First-principles data

Calculations on Zr$_2$NbC$_2$N (I4/mmm) with MACE-MPA-0 (machine-learned potential) yield a C44 of 146.7 GPa, a Poisson's ratio (Hill) of 0.244, an aggregate compressional wave velocity V$_P$ of 8.451 km s⁻¹, a S-wave velocity of the polycrystalline material of 4.916 km s⁻¹ and a Debye temperature from elastic constants of 702.6 K.

With PET-OMAD-S (machine-learned potential), we obtain for Zr3VC2N2 (P-6m2) a C44 of 145.5 GPa, a Poisson's ratio (Hill) of 0.254, an aggregate compressional wave velocity V$_P$ of 7.846 km s⁻¹, a S-wave velocity of the polycrystalline material of 4.508 km s⁻¹ and a Debye temperature from elastic constants of 667.2 K.

Calculations on WPtGe (P4/nmm) with PET-OMat-S (machine-learned potential) yield a C44 of 15.69 GPa, a Poisson's ratio (Hill) of 0.342, an aggregate compressional wave velocity V$_P$ of 3.180 km s⁻¹, a S-wave velocity of the polycrystalline material of 1.560 km s⁻¹ and a Debye temperature from elastic constants of 202.8 K.

Calculations on Ca$_4$PSbO (I4mm) with SevenNet-0 (machine-learned potential) yield a C44 of 20.09 GPa, a Poisson's ratio (Hill) of 0.293, an aggregate compressional wave velocity V$_P$ of 4.978 km s⁻¹, a S-wave velocity of the polycrystalline material of 2.692 km s⁻¹ and a Debye temperature from elastic constants of 308.8 K.

Calculations on K$_2$Li$_2$SeTe (P4mm) with PET-OMat-S (machine-learned potential) yield a C44 of 11.98 GPa, a Poisson's ratio (Hill) of 0.235, an aggregate compressional wave velocity V$_P$ of 3.622 km s⁻¹, a S-wave velocity of the polycrystalline material of 2.132 km s⁻¹ and a Debye temperature from elastic constants of 232.6 K.

With PET-OMat-S (machine-learned potential), we obtain for TaVSi$_2$As$_2$ (P4mm) a C44 of 102.7 GPa, a Poisson's ratio (Hill) of 0.215, an aggregate compressional wave velocity V$_P$ of 6.123 km s⁻¹, a S-wave velocity of the polycrystalline material of 3.689 km s⁻¹ and a Debye temperature from elastic constants of 488.1 K.

Calculations on Ti$_2$RhC (P6$_3$/mmc) with MACE-MPA-0 (machine-learned potential) yield a C44 of 41.88 GPa, a Poisson's ratio (Hill) of 0.336, an aggregate compressional wave velocity V$_P$ of 6.264 km s⁻¹, a S-wave velocity of the polycrystalline material of 3.112 km s⁻¹ and a Debye temperature from elastic constants of 444.9 K.

With PET-OMat-S (machine-learned potential), we obtain for NiCuP$_2$ (P-3m1) a C44 of 21.76 GPa, a Poisson's ratio (Hill) of 0.375, an aggregate compressional wave velocity V$_P$ of 5.493 km s⁻¹, a S-wave velocity of the polycrystalline material of 2.454 km s⁻¹ and a Debye temperature from elastic constants of 346.0 K.

Calculations on Y$_3$PdCu$_2$ (P4/mmm) with PET-MAD-S 1.6 (machine-learned potential) yield a C44 of 30.43 GPa, a Poisson's ratio (Hill) of 0.311, an aggregate compressional wave velocity V$_P$ of 4.227 km s⁻¹, a S-wave velocity of the polycrystalline material of 2.212 km s⁻¹ and a Debye temperature from elastic constants of 267.0 K.

With MACE-MPA-0 (machine-learned potential), we obtain for NbNi8 (I4/mmm) a C44 of 119.3 GPa, a Poisson's ratio (Hill) of 0.319, an aggregate compressional wave velocity V$_P$ of 6.038 km s⁻¹, a S-wave velocity of the polycrystalline material of 3.111 km s⁻¹ and a Debye temperature from elastic constants of 457.8 K.

Calculations on NaAlSe$_2$ (P-3m1) with PET-OMat-S (machine-learned potential) yield a C44 of 19.25 GPa, a Poisson's ratio (Hill) of 0.259, an aggregate compressional wave velocity V$_P$ of 4.547 km s⁻¹, a S-wave velocity of the polycrystalline material of 2.593 km s⁻¹ and a Debye temperature from elastic constants of 308.0 K.

With SevenNet-0 (machine-learned potential), we obtain for Ni$_3$Ag$_2$Bi (P-6m2) a C44 of 18.13 GPa, a Poisson's ratio (Hill) of 0.380, an aggregate compressional wave velocity V$_P$ of 3.666 km s⁻¹, a S-wave velocity of the polycrystalline material of 1.616 km s⁻¹ and a Debye temperature from elastic constants of 210.0 K.

Calculations on RbCsZnO$_2$ (I4mm) with SevenNet-l3i5 (machine-learned potential) yield a C44 of 9.32 GPa, a Poisson's ratio (Hill) of 0.279, an aggregate compressional wave velocity V$_P$ of 2.932 km s⁻¹, a S-wave velocity of the polycrystalline material of 1.624 km s⁻¹ and a Debye temperature from elastic constants of 181.3 K.

With PET-OMat-S+D3(BJ) (machine-learned potential), we obtain for CsAgCaTe$_2$ (I-4m2) a C44 of 9.92 GPa, a Poisson's ratio (Hill) of 0.272, an aggregate compressional wave velocity V$_P$ of 2.582 km s⁻¹, a S-wave velocity of the polycrystalline material of 1.445 km s⁻¹ and a Debye temperature from elastic constants of 145.6 K.

Calculations on Hf4AuGeN2 (P-6m2) with MACE-MPA-0 (machine-learned potential) yield a C44 of 67.36 GPa, a Poisson's ratio (Hill) of 0.329, an aggregate compressional wave velocity V$_P$ of 4.101 km s⁻¹, a S-wave velocity of the polycrystalline material of 2.069 km s⁻¹ and a Debye temperature from elastic constants of 276.5 K.

With EAM (force field), we obtain for TiPt$_2$Cu (I4/mmm) a C44 of 86.48 GPa, a Poisson's ratio (Hill) of 0.370, an aggregate compressional wave velocity V$_P$ of 4.446 km s⁻¹, a S-wave velocity of the polycrystalline material of 2.016 km s⁻¹ and a Debye temperature from elastic constants of 278.2 K.

With MACE-MPA-0 (machine-learned potential), we obtain for BaNi$_3$Ag$_2$ (P6/mmm) a C44 of 34.44 GPa, a Poisson's ratio (Hill) of 0.314, an aggregate compressional wave velocity V$_P$ of 3.892 km s⁻¹, a S-wave velocity of the polycrystalline material of 2.028 km s⁻¹ and a Debye temperature from elastic constants of 254.9 K.

Calculations on BeCdZn$_2$Te$_4$ (R3m) with MACE-MPA-0 (machine-learned potential) yield a C44 of 15.85 GPa, a Poisson's ratio (Hill) of 0.320, an aggregate compressional wave velocity V$_P$ of 3.676 km s⁻¹, a S-wave velocity of the polycrystalline material of 1.893 km s⁻¹ and a Debye temperature from elastic constants of 204.0 K.

With DFT (PBEsol), we obtain for ZnCd$_4$S$_2$Te$_3$ (R3m) a C44 of 13.43 GPa, a Poisson's ratio (Hill) of 0.349, an aggregate compressional wave velocity V$_P$ of 3.571 km s⁻¹, a S-wave velocity of the polycrystalline material of 1.718 km s⁻¹ and a Debye temperature from elastic constants of 187.4 K.

With MACE-MPA-0 (machine-learned potential), we obtain for YCuGe (P6$_3$mc) a C44 of 56.66 GPa, a Poisson's ratio (Hill) of 0.267, an aggregate compressional wave velocity V$_P$ of 4.630 km s⁻¹, a S-wave velocity of the polycrystalline material of 2.610 km s⁻¹ and a Debye temperature from elastic constants of 322.6 K.

With PET-OMat-S (machine-learned potential), we obtain for BaCaSn (P4/nmm) a C44 of 13.13 GPa, a Poisson's ratio (Hill) of 0.244, an aggregate compressional wave velocity V$_P$ of 3.233 km s⁻¹, a S-wave velocity of the polycrystalline material of 1.882 km s⁻¹ and a Debye temperature from elastic constants of 182.7 K.

Calculations on Hg$_4$SSe$_2$Te (P3m1) with DFT (PBEsol) yield a C44 of 11.39 GPa, a Poisson's ratio (Hill) of 0.375, an aggregate compressional wave velocity V$_P$ of 2.911 km s⁻¹, a S-wave velocity of the polycrystalline material of 1.303 km s⁻¹ and a Debye temperature from elastic constants of 141.9 K.

Calculations on CsCaLaI$_6$ (P312) with PET-MAD-S 1.6 (machine-learned potential) yield a C44 of 4.11 GPa, a Poisson's ratio (Hill) of 0.343, an aggregate compressional wave velocity V$_P$ of 1.833 km s⁻¹, a S-wave velocity of the polycrystalline material of 0.897 km s⁻¹ and a Debye temperature from elastic constants of 79.19 K.

With DFT (PBEsol), we obtain for IrRhZnAl (F-43m) a C44 of 127.4 GPa, a direction-averaged ω$_p$ of 6.492 eV, a product of resistivity and electron mean free path, averaged over directions of 10.90 10⁻¹⁶ Ω m², a Poisson's ratio (Hill) of 0.289, an aggregate compressional wave velocity V$_P$ of 5.547 km s⁻¹ and a S-wave velocity of the polycrystalline material of 3.020 km s⁻¹.